Simulation summary

compound, symmetry, system, functional, remark, surface energy σ [J m⁻²]
La3CoAl3Si2 (10-10) surface, "P-62m, No. 189", film thickness 18.4 Å, PET-OMat-S (machine-learned potential), -, 0.90
Ca4Sb2N, I4/mmm, "(100) surface, 11.8 Å film", PBEsol, -, 0.79
Ti3Ni5 (110) surface, "P4/mmm, No. 123", film thickness 4.3 Å, WC, doubtful: it includes the strain energy of another functional's geometry, 2.24
Zr3ZnO (110) surface, "Cmcm, No. 63", film thickness 6.5 Å, HSE03, doubtful: it includes the strain energy of another functional's geometry, 1.90
HfAgZn (001) surface, "P4/nmm, No. 129", film thickness 10.7 Å, PBEsol, -, 2.54
EuNiSi2 (001) surface, "Cmcm, No. 63", film thickness 8.0 Å, PBEsol, not the ground state, 1.49
InAlP2 (110) surface, "I-42d, No. 122", film thickness 6.0 Å, HSE06, -, 0.88
SrNiF6 (11-20) surface, "R-3m, No. 166", film thickness 3.6 Å, PBEsol, -, 0.23
Sc4Au3In (11-20) surface, "R-3m, No. 166", film thickness 7.2 Å, r2SCAN, -, 1.14
Sc3AlN4 (001) surface, "Pmmn, No. 59", film thickness 12.3 Å, vdW-DF-C09, doubtful: it includes the strain energy of another functional's geometry, 3.17
Ti3Pt2NiGe3 (11-20) surface, "P3m1, No. 156", film thickness 6.2 Å, PET-OMat-S (machine-learned potential), -, 1.85
SrWO4 (010) surface, "P2/c, No. 13", film thickness 17.3 Å, HSE06, doubtful: it includes the strain energy of another functional's geometry, 0.39